DFT results

r2SCAN molecular dynamics gives the recoil ejection of H from the surface of Ge(100)-(2×1) with one OH and one H on each dimer, all OH on the same side of the dimer row (individual trajectory of hydrogen recoiling perpendicularly outward from 0.66 Å below the slab's highest atom, initial kinetic energy 3.303 eV, 1 H–Ge bond to the surface, 0 K, 1.28 nm² cell) a hydrogen height increase Δh at 2.27 fs of 0.53 Å, a hydrogen height increase Δh at 5.27 fs of 1.05 Å, a hydrogen height increase Δh at 9.77 fs of 1.56 Å and a hydrogen height increase Δh at 16.11 fs of 2.05 Å.